pristine p(2×2)-reconstructed Si(100) with buckled dimers, surface Si atom (bonded to 3 Si, and to N of the adsorbate; 0.4 Å below the adsorbate-free surface's top heavy atom; one of 2 alike) beside intact adsorbed SiH2(NMe2)2, surface concentration Γ = 0.85 nm⁻²; r²SCAN on r²SCAN+rVV10 geometries (remark: partly dissociated, with a bond stretched by over 18%); Bader charge on Si in the ground state 0.41 e; Si Bader charge (core-hole state, incl. hole charge) -0.53 e
α-quartz SiO2 in P3221, vacancy–zirconium complex (V_O–Zr_Si), charge state 0; DFT-r2SCAN (remark: the vacancy's electrons may be shared out unevenly); Q_Si (Bader, single atom at r = 2.1 Å from the defect centre) 1.99 e; Q_O (Bader, single atom at r = 2.2 Å from the defect centre) -1.43 e; O Bader charge averaged over 2 atoms located 2.3 Å from the center of the defect -1.43 e; Q_O (Bader, single atom at r = 3.0 Å from the defect centre) -1.62 e; Q_O (Bader, single atom at r = 3.2 Å from the defect centre) -1.63 e; O Bader charge averaged over 2 atoms located 3.3 Å from the center of the defect -1.62 e
beta-Si3N4 in P63/m, antimony atom occupying a nitrogen lattice site, charge 0, on the N site with 3 Si at 1.73 to 1.74 Å, atom: Si with 3 N at 1.73 to 1.76 Å and 1 Sb at 2.38 Å, 1.9 Å from the defect; DFT-r2SCAN (remark: leaves out electrons in basins with no nucleus); ground-state Bader charge of Si 2.39 e; Si Bader charge variation ΔQ with respect to the perfect lattice -0.69 e
ZrSiO4 in I41/amd, interstitial H, charge -1; DFT-r2SCAN; Si Bader charge averaged over 2 atoms located 1.6 Å from the center of the defect 3.15 e; O Bader charge averaged over 2 atoms located 2.0 Å from the center of the defect -1.44 e; O Bader charge averaged over 4 atoms located 2.2 Å from the center of the defect -1.46 e; Zr Bader charge averaged over 2 atoms located 2.8 Å from the center of the defect 2.74 e; O Bader charge averaged over 2 atoms located 3.3 Å from the center of the defect -1.45 e; O Bader charge averaged over 3 atoms located 3.5 Å from the center of the defect -1.49 e
ZrN (zirconium nitride) in Fm-3m, vacancy-mediated migration of silicon, occupying the Zr lattice site, associated with a missing Zr atom; DFT-r2SCAN; Bader charge on Si at the saddle point 3.07 e; magnetic moment of Si at the transition state 0.0 Bohr magnetons; relaxation volume at the saddle point -0.1 Å³; shortest Si-N interatomic distance at the saddle point 1.73 Å
Si2N2O in Cmc21, fluorine atom occupying an oxygen lattice site, charge state +1; DFT-r2SCAN; Si Bader charge averaged over 2 atoms located 1.8 Å from the center of the defect 3.10 e; N Bader charge averaged over 4 atoms located 2.7 Å from the center of the defect -2.30 e; N Bader charge averaged over 2 atoms located 2.8 Å from the center of the defect -2.29 e; O Bader charge averaged over 2 atoms located 3.3 Å from the center of the defect -1.64 e; Si Bader charge averaged over 2 atoms located 3.4 Å from the center of the defect 3.13 e; N Bader charge averaged over 2 atoms located 3.6 Å from the center of the defect -2.31 e
bare CoSi2(111), ending in a Si-Co-Si trilayer, surface Si atom (bonded to 2 Co, and to 2 Cl and Ta of the adsorbate; 0.9 Å above the adsorbate-free surface's top heavy atom) beside reacted TaCl5 (split into Cl3Ta (on Co and Si), Cl (on Si) and Cl (on Co and Si)), coverage 0.91 per nm²; r²SCAN on r²SCAN+rVV10 geometries (remark: other products may be lower); Bader charge on Si in the ground state 1.16 e; Si Bader charge (core-hole state, incl. hole charge) 0.47 e
4H-SiC, hydrogen–vacancy complex (H_i–V_C), 4H, q = +3, C site (4 × Si at 1.89 Å); DFT-r2SCAN (remark: the vacancy's electrons may be shared out unevenly); Q_Si (Bader, single atom at r = 3.1 Å from the defect centre) 2.75 e; C Bader charge averaged over 3 atoms located 3.2 Å from the center of the defect -2.71 e
pristine NiSi(010) in the Pnma setting with b as the smallest lattice parameter, surface Si atom (bonded to 4 Ni, and to Ga of the adsorbate; 0.1 Å above the adsorbate-free surface's top heavy atom) beside reacted GaMe3 (split into CH3Ga (on Ni and Si) and 2 × CH3 (on Si)), surface concentration Γ = 0.89 nm⁻²; r²SCAN on r²SCAN+rVV10 geometries (remark: the thin slab distorts; the surface is metastable, as it has a lower form; other products may be lower); Bader charge on Si in the ground state 0.27 e; Si Bader charge (core-hole state, incl. hole charge) -0.45 e
Ir(111), with a quarter layer of O in fcc hollows (2×2), Si atom (in C4H12NSi; bonded to N and 2 C, and to O of the surface) of reacted SiMe3(NMe2) (split into C4H12NSi (on Ir and O) and CH3 (on O)), coverage 0.98 per nm²; r²SCAN on r²SCAN+rVV10 geometries (remark: other products may be lower); Bader charge on Si in the ground state 2.93 e; Si Bader charge (core-hole state, incl. hole charge) 2.40 e; adsorbate's uptake of Bader electrons in response to core ionisation (overstates the charge transfer) 0.51
substitutional Si on the W site in amorphous W2N, average over sites; DFT-r2SCAN (remark: a learned potential made the glass); Bader charge on the Si atom -0.26 e; Bader volume of Si 14.1 Å³; on-site magnetic moment of Si 0.0 Bohr magnetons; nearest-neighbour distance from Si 2.35 Å
Si0.5Ge0.5(100) with Si–OH and Ge–H on every dimer, alternating sides along the dimer row, Si atom (in C3H9Si; bonded to 3 C, and to O of the surface) of the adsorbed product of the step O-H* + SiMe3(NMe2) → O-SiMe3* + HNMe2, surface concentration Γ = 0.82 nm⁻²; r²SCAN on r²SCAN+rVV10 geometries (remark: one random arrangement of the alloy; the product may have lower forms); Bader charge on Si in the ground state 2.93 e; Si Bader charge (core-hole state, incl. hole charge) 2.23 e; adsorbate's uptake of Bader electrons in response to core ionisation (overstates the charge transfer) 0.25
InN (indium nitride) in P63mc, Si_In at the (0001) I1 stacking fault, charge state +1; DFT-r2SCAN; Q_Bader(Si), site nearest the fault plane 3.09 e; d_NN(Si), site closest to fault plane 1.807 Å; Bader charge on Si in the bulk-like region far from the fault 3.10 e; nearest-neighbor distance of Si far from the fault 1.804 Å
pristine Ru(0001), Si atom (bonded to 3 Ru of the surface) of the adsorbed product of the step SiH2* → SiH* + H* (earlier: SiH4 dissociates at its bond to H, then the fragment gives H to the face), surface concentration Γ = 0.99 nm⁻²; r²SCAN on r²SCAN+rVV10 geometries (remark: one H had left the Si atom beforehand, which the equation doesn't show; the product may have lower forms); Bader charge on Si in the ground state 0.64 e; Si Bader charge (core-hole state, incl. hole charge) -0.08 e; adsorbate's uptake of Bader electrons in response to core ionisation (overstates the charge transfer) 1.72
monoclinic HfO2, nitrogen–silicon complex (N_i–Si_Hf), charge +1, atom: Si with 3 O at 1.62 to 1.65 Å and 1 N at 1.80 Å, part of the defect; DFT-r2SCAN; ground-state Bader charge of Si 3.14 e
bare Rh(111), Si atom (bonded to O and 3 C) of intact adsorbed SiMe3(OMe), coverage 1.01 per nm²; r²SCAN on r²SCAN+rVV10 geometries; Bader charge on Si in the ground state 2.89 e